Calculated properties

crystal	case	method	remark	free-surface minus interface segregation energy per solute atom (Rice-Wang, negative = embrittling), with the solute at its as-cleaved surface site [eV]
Re at the Σ13 symmetric tilt grain boundary of bcc Mo with boundary plane (510) and tilt axis [001]	A = 0.76 nm² per solute	RPBE	only its sign in r2SCAN was checked against measurements	0.21